First-principles data

r2SCAN ΔSCF on r2SCAN+rVV10 geometries predicts that a C atom (in C4H12N2Si; bonded to 3 H and N; one of 4 alike) of the adsorbed product of the step N-SiH(NMe2)2* + H → N-Si(NMe2)2* + H2 (earlier: SiH(NMe2)3 binds at N-H and loses NMe2 as HNMe2) on β-Si3N4 (0001) facet functionalized with NH2 at 6.0/nm² and NH at 6.0/nm² (coverage 0.67 per nm²) (remark: not checked against measurements; the product may have lower forms) has a core-level C 1s binding-energy shift (relative to C bonded to 3 H and N in gaseous SiH(NMe2)3) of -1.15 eV, an initial-state part of the C 1s shift (relative to C bonded to 3 H and N in gaseous SiH(NMe2)3) of -0.14 eV and a final-state (screening) part of the C 1s shift (relative to C bonded to 3 H and N in gaseous SiH(NMe2)3) of -1.01 eV. RPBE//rev-vdW-DF2 predicts that the reaction SiH(CH3)3* → SiH(CH3)2* + CH3* on Ru(0001) precovered with 3.1 Me-amd per nm² (1.59 nm² cell, Me-amd: N,N'-dimethylacetamidinate) (remark: the barrier may be too high, as the path starts above the reactants' lowest state; the barrier may be too low, as DFT didn't follow the whole path) has an energy of the transition state relative to the gas-phase reactant of 3.80 eV.